crystal	space group	system	functional	result
KTa12N16	P-3m1	-	r²SCAN	magnetic moment 0.00 μ_B/atom
Mo₃V₂Li₂S₁₀	Cmcm	-	r²SCAN	D_calc 4.10 g/cm3; E_hull (compound itself excluded from the hull) 13 meV/atom; atomization energy per atom 4.61 eV atom⁻¹
Sc4GeP2Se	P4/mmm	(001) surface	the study of adsorption in HSE06 (starting from r2SCAN's structures)	HSE06 adsorption energy of H 0.05 eV
Hg₄Sc₅B₈	P3̄m1	-	r²SCAN	magnetic moment 0.00 μ_B/atom
Ca₁₅Ge₉O₃₂	P1	-	r²SCAN	theoretical energy band gap 2.93 eV
BaTiSi3O9	P-6c2	-	r²SCAN	magnetic moment 0.00 μ_B/atom
BeZnMgTe₃	P6₁	-	HSE06	theoretical energy band gap 2.97 eV
AlZn₂O₃F	P4₁	-	r²SCAN	magnetic moment 0.00 μ_B/atom